Computed values

Compound, System, Theory, Remark, Result
bare α-Al2O3(0001), "surface Al atom (bonded to 5 O; 1.4 Å below the adsorbate-free surface's top heavy atom) beside reacted Ta(NMe2)5 (split into C8H24N4Ta (on Al and O) and C2H6N (on Al)), coverage 0.73 per nm²", r2SCAN ΔSCF on r2SCAN+rVV10 geometries, "its lab check passed, but had no case like this; its calibration, in a metal, may not carry over; other products may be lower", BE(Al 2p3/2) relative to E_vac of the surface prior to adsorption (single-line experimental calibration) 78.61 eV
bare RuAl(110), "surface Al atom (bonded to 6 Ru and 3 Al, and to N of the adsorbate; 0.2 Å above the adsorbate-free surface's top heavy atom) beside intact adsorbed ZrCp(NMe2)3, coverage 1.00 per nm²", RPBE ΔSCF on r2SCAN+rVV10 geometries, "its lab check passed, but had no case like this; its calibration, in a metal, may not carry over", binding energy Eb of the aluminum 2p3/2 level with respect to the Fermi energy after calibration to one experimental line 72.32 eV
clean NiAl(110), "surface Al atom (bonded to 6 Ni and 2 Al, and to N of the adsorbate; 0.6 Å above the adsorbate-free surface's top heavy atom) beside intact adsorbed HfCp(NMe2)3, coverage 1.08 per nm²", RPBE ΔSCF on r2SCAN+rVV10 geometries, "its lab check passed, but had no case like this; its calibration, in a metal, may not carry over", binding energy Eb of the aluminum 2p3/2 level with respect to the Fermi energy after calibration to one experimental line 72.78 eV
clean AlN(10-10), "surface Al atom (bonded to 3 N, and to F of the adsorbate; 0.2 Å above the adsorbate-free surface's top heavy atom) beside reacted NF3 (split into N (on N) and 3 × F (on Al)), coverage 1.08 per nm²", HSE06 ΔSCF on r2SCAN+rVV10 geometries, "its lab check passed, but had no case like this; its calibration, in a metal, may not carry over; other products may be lower", BE(Al 2p3/2) relative to E_vac of the surface prior to adsorption (single-line experimental calibration) 77.20 eV